We ran r2SCAN on As4In5P (Cm) and found that its crystal density is 5.39 g/cm3, its decomposition energy (negative if stable) is 3 meV atom⁻¹ and its cohesive energy is 3.07 eV atom⁻¹.

We ran r2SCAN on RbMo2O4 (P-1) and found that its net magnetic moment μ is 0.0 μB/atom.

When Ag2InGaSe2S2 (C2) is calculated with r2SCAN+rVV10, the E_form is -0.5 eV atom⁻¹.

When CCr2 (Pnnm) is calculated with r2SCAN, the E_form is 0.0 eV atom⁻¹.

We ran r2SCAN+U on BiMg2O12V3 (C2/c) and found that its atomic volume is 13 Å3/atom.

When CuMg31Ti7NbN32 (P1) is calculated with r2SCANh, the theoretical band gap is 1.9 eV.

We ran r2SCAN on a (010)-oriented surface of Ag5Al7Ca (Imm2) and found that its E_surf is 1.0 J/m^2.

When Ag4ZnGa3O8 (R-3m) is calculated with r2SCAN, the crystal density is 7.21 g/cm3, the decomposition energy (negative if stable) is 23 meV atom⁻¹, the cohesive energy is 4.03 eV atom⁻¹ and the D(E_F) is 0.33 per eV per atom.